Calculated properties

low-density amorphous InGaZnO₄ (4.75 g/cm³), O atom (bonded to 1 In and 2 Ga; 3.47 Å from the defect) at interstitial H (charge -1; as a hydroxyl; nearest metals Ga at 2.3 Å, Zn at 2.5 Å, Ga at 2.7 Å, Ga at 2.8 Å and Zn at 3.0 Å)
functional: r²SCAN
remark: not checked against measurements; a learned potential made the glass; it may ionize in a larger cell; metals trap two of the electrons, and in HSE06 such forms are almost never as stable as charge +1; includes a lasting rearrangement of the glass; without the cell's charged background, about 0.2 eV higher per unit of positive charge; with the core hole its sign may differ
O 1s binding energy shift without final-state effects, relative to the O average in the defect-free film: 0.75 eV
initial-state O 1s core-level shift (CLS) from the same atom's binding energy in the pristine structure: 0.09 eV